Q: What does B2GP-PLYP-D3(BJ)//ωB97X-D3(BJ) give for the gas-phase dissociative electron attachment e⁻ + GaCl2(AsH3) → GaCl(AsH3)⁻ + Cl (remark: not checked against measurements)?
A: The thermodynamic threshold energy at 0 K is 2.03 eV.